With HSE06, we obtain for Tc_Al in wurtzite aluminum nitride (P63mc, no. 186) (charge +1, spin 1/2, about Cs symmetry, nucleus: Al with 4 N at 1.89 to 1.91 Å, 3.22 Å from the atom with the most spin) (remark: the isotropic part lacks core polarization) a smallest-magnitude principal value of the ²⁷Al hyperfine tensor of 8.89 MHz, a ²⁷Al principal hyperfine constant A_ii (middle in magnitude) of 9.67 MHz and a ²⁷Al principal hyperfine constant A_ii (largest in magnitude) of 14.4 MHz.